Q: What does GGA-PBE give for a sheet of Ge5O6Sn (remark: doubtful)?
A: The ionization potential is 5.42 eV.

Task: estimate the PBE+D3(BJ) result for monoclinic In3SSeTe (No. 8).
Answer: hole mass (harmonic mean over directions) 0.220 m_e